Computed values

Crystal, Symmetry, Functional, Result
Ag2 C2 La5, #55, r²SCAN, nearest-neighbour C–C distance 1.38 Å; first-neighbor distance r(La–C) 2.40 Å; first-neighbor distance r(La–Ag) 3.13 Å
Ca2 Cu3 Ge4 Rh1, #115, r²SCAN, mean atoms-in-molecules (AIM) basin volume for Ca 13.5 Å3; mean atoms-in-molecules (AIM) basin volume for Rh 20.5 Å3; mean atoms-in-molecules (AIM) basin volume for Cu 15.6 Å3; mean atoms-in-molecules (AIM) basin volume for Ge 19.9 Å3
La2 Mg1 O1 Zr1, #123, r²SCAN, ρλ product along the least favorable axis 22.3 ×10⁻¹⁶ Ω m²
Cr1 Sn2 Zr6, #189, r2SCAN + spin-orbit coupling, orbital magnetic moment of chromium with spins along the b axis -0.034 Bohr magnetons; orbital magnetic moment of chromium with spins along [210] -0.035 Bohr magnetons